Calculated properties

2H-gold, +3.6% shear strain between [1-100] and [0001] by PBE -> N(E) within ~0.2 eV of EF 0.310 states/eV per atom, average electron speed at the Fermi level 12.71 10⁵ m/s, E_strained − E_unstrained 1.865 meV per atom, tangential stress 0.844 GPa
MnP-type PdSn by LDA+SOC -> N(E) within ~0.2 eV of EF 0.249 states/eV per atom
Sr2MnS4 (I4/mmm, tetragonal), +3.6% biaxial strain in the (001) plane, other dimensions held by PBEsol -> N(E) within ~0.2 eV of EF 0.527 states/eV per atom, spin polarization around the Fermi energy 22.71 %, maximum atom-resolved spin moment 3.149 μB, average in-plane stress (tensile positive) 3.853 GPa
tantalum monophosphide (TaP) (P-6m2, hexagonal), at 2.5 GPa by LAK -> N(E) within ~0.2 eV of EF 0.134 states/eV per atom
SmTiO2S (P4/mmm), on the lattice of LaTiO2S by PBE -> N(E) within ~0.2 eV of EF 1.607 states/eV per atom, spin polarization around the Fermi energy 88.52 %, maximum atom-resolved spin moment 5.434 μB
Sr2TiRuO6 (I4/m) by LAK -> N(E) within ~0.2 eV of EF 0.227 states/eV per atom, spin polarization around the Fermi energy -100 %, maximum atom-resolved spin moment 1.424 μB
Li2InSn (P63/mmc), at 2 GPa by r²SCAN -> N(E) within ~0.2 eV of EF 0.522 states/eV per atom
rocksalt cadmium(II) selenide by WC (remark: doubtful) -> N(E) within ~0.2 eV of EF 0.201 states/eV per atom
HfWO4 (P4/mmm, tetragonal), +3% biaxial strain in the (110) plane, other dimensions held by rSCAN -> N(E) within ~0.2 eV of EF 0.782 states/eV per atom
NbPtS4, atomically thin sheet, +2.4% biaxial strain in its plane by GFN1-xTB (tight binding) (remark: doubtful: the average over energy may be far from the value at the Fermi level itself, and can even change the other way) -> N(E) within ~0.2 eV of EF 0.743 states/eV per atom
Ge2NbSbTe5 (P3m1, trigonal) by rev-vdW-DF2 -> N(E) within ~0.2 eV of EF 0.659 states/eV per atom
TiCu (P4/nmm), -3% biaxial strain in the (001) plane by LDA -> N(E) within ~0.2 eV of EF 0.560 states/eV per atom, average electron speed at the Fermi level 4.315 10⁵ m/s, E_strained − E_unstrained 13.61 meV per atom, average in-plane stress (tensile positive) -5.138 GPa